{"compound": "Cr2AgS4", "space_group": "C2/m", "system": "(001) surface, 5.3 Å film", "method": "HSE06 hybrid DFT", "remark": "doubtful", "maximum local spin moment [μB]": 0.814}
{"compound": "In3GaSe4", "space_group": "No. 160", "system": "neutral Ga-site vacancy, 32-atom cell", "method": "rVV10", "maximum local spin moment [μB]": 0.102}